Task: estimate the r²SCAN+rVV10 result for amorphous Hf63Ti27Ta10 oxide (remark: a learned potential made the glass).
Answer: electronic contribution to the dielectric constant 4.71 and static dielectric constant ε_0 21.1

Q: What does r²SCAN+rVV10 give for amorphous Si68Ca32 oxide (remark: a learned potential made the glass; this method failed its lab check; its conductivities tend to be low)?
A: The thermal conductivity at 300 K from Allen-Feldman theory is 0.827 W m-1 K-1 and the thermal diffusivity (300 K) is 0.431 mm²/s.

Q: What does r²SCAN+rVV10 give for melt-quenched amorphous Se0.67Te0.12Sb0.11Ge0.1 (remark: a learned potential made the glass; its conductivities tend to be high)?
A: The minimum thermal conductivity at 300 K (Cahill-Pohl model) is 0.24 W m-1 K-1, the Cahill-Pohl minimum thermal conductivity at high temperature is 0.25 W m-1 K-1, the longitudinal sound speed c_L is 2.12 km s⁻¹ and the transverse sound velocity is 1.14 km s⁻¹.

Task: estimate the r²SCAN+rVV10 result for melt-quenched amorphous silicon aluminum lanthanum oxynitride (Si0.59Al0.25La0.16O1.154N0.427) (remark: a learned potential made the glass).
Answer: harmonic specific heat at 500 K 0.746 J g⁻¹ K⁻¹ and harmonic specific heat at 600 K 0.790 J g⁻¹ K⁻¹

Task: estimate the r²SCAN result for Hf-site Ta (TaHf) in melt-quenched amorphous hafnium-silicon-nitrogen-oxygen (18.2 at.% Hf, 18.2 at.% Si, 18.2 at.% N and 45.5 at.% O) (mean over sites, Fermi level at the valence band's top, against bcc Ta and hcp Hf) (remark: the same calculation in HSE06 failed its lab check in oxides; a learned potential made the glass).
Answer: ΔE_f (charge state +1) 0.26 eV, ΔE_f (charge state 0) 3.02 eV and ΔE_f (charge state -1) 6.09 eV

Q: What does r²SCAN+rVV10 give for amorphous Hf59La41 oxide (remark: a learned potential made the glass)?
A: The material density is 8.028 g/cm^3, the elastic modulus (E) is 109.589 GPa, the average coordination number of the cations is 6.636, the average bond length is 2.283 Å and the energy of formation ΔE_f is -3.758 eV/atom.

Task: estimate the r²SCAN with HSE06's shift result for melt-quenched amorphous S0.3As0.29Ge0.28Se0.13 (remark: a learned potential made the glass).
Answer: n at 1550 nm 2.890

Task: estimate the r²SCAN result for amorphous Ni67Ca16P12W5 (remark: a learned potential made the glass).
Answer: material density 6.84 g/cm^3